Simulation summary

With DFT-PBEsol, we obtain for α-quartz silica (under biaxial strain of -3% in the (0001) plane, other dimensions fixed) a theoretical bandgap of 5.85 eV. Experiment gives unstrained SiO2 (quartz, P3121) a band gap of 9.0 eV (approximate).

With PBE+U, we obtain for orthorhombic KEuCo4P4 (#65) an average volume per atom of 16.9 A^3/atom.